Simulation summary

## delta1-MoN(11-20) surface, 5.7 Å slab
GGA-PBE results
density of states within about 0.2 eV of the Fermi level: 0.480 states/eV per atom

## Al3BN4, sheet
MACE-MPA-0 (machine-learned potential) results
formation energy: -0.85 eV/atom

## CoNi2Al3(10-10) surface (#164), 10.5 Å slab
r²SCAN results
density of states within about 0.2 eV of the Fermi level: 0.631 states/eV per atom

## LuScTaNbO8 (P2)
SevenNet-0 (machine-learned potential) results
transverse speed of sound in a polycrystal: 2.833 km/s
elastic Debye temperature: 409.1 K

## AgInTe2 (R3m), (11-20) surface, 4.6 Å film
PW91 results
calculated smallest direct gap: 1.632 eV
measured: bulk AgInTe2 (I-42d): smallest direct gap = 1.12 eV (300 K, absorption)

## anatase-type ZrO2 (I41/amd), (110) surface, 7.1 Å film
LDA results
surface energy: 1.91 J/m2
measured: ZrO2 (monoclinic, P21/c): mean surface energy = 2.9 J/m² (surface enthalpy, hydrated surface, averaged over facets, calorimetry on nanoparticles)

## Cd2SeTe (P3m1), (11-20) surface, 4.4 Å film
HSE06@PBE results
calculated smallest direct gap: 2.950 eV

## TaNbAsP (Imm2), (100) surface, 6.7 Å film
GGA-PBE results
work function: 4.69 eV

## MnTiAsSb(11-20) surface (#156), 3.7 Å slab
GGA-PBE results
magnetic moment: 1.10 μB/atom

## ordered W0.5Mo0.5N (#156)
GGA-PBEsol results
lattice constant a: 2.906 Å
lattice constant c: 6.321 Å
density: 11.06 g/cm³
mean distance to the nearest neighbour: 1.980 Å
shortest distance between two atoms: 1.974 Å

## In3P2As (#119), neutral In vacancy defect (v_In) (next to 4 P), periodic cell with 30 atoms
GGA-PBEsol results
mean outward shift of the defect site's first shell of neighbours: -0.226 Å
largest shift of a host atom: 0.226 Å

## O1-CoO2, isolated sheet, number of layers: 3
LDA results
density of states within about 0.2 eV of the Fermi level: 0.876 states/eV per atom
spin polarisation near the Fermi level: -53.01 %
largest spin moment on one atom: 0.675 μB

## ordered Ge0.875Si0.125 (#156), neutral interstitial F (F_i), periodic cell with 32 atoms
GGA-PBE results
largest shift of a host atom: 0.015 Å

## ordered Ge0.25Sn0.75O2 (#71)
GGA-PBEsol results
calculated widest gap near the Fermi level: 0.971 eV
calculated gap between filled and empty levels: 0.971 eV

## NbWCr2N2(100) surface (#129), 6.0 Å slab
GGA-PBE results
remark: doubtful
mean distance to the nearest neighbour: 1.951 Å
distance between the film's outermost nuclei: 5.018 Å
shortest distance between two atoms: 1.835 Å

## MgSnN2 (#160), neutral antisite Mg on the Sn sublattice (Mg_Sn), periodic cell with 28 atoms
r²SCAN results
mean outward shift of the defect site's first shell of neighbours: 0.001 Å
largest shift of a host atom: 0.099 Å